Simulation summary

## V2SSe3 (space group P3m1)
r2SCAN results
remark: doubtful: it includes the strain energy of another functional's geometry
formation energy: -0.86 eV per atom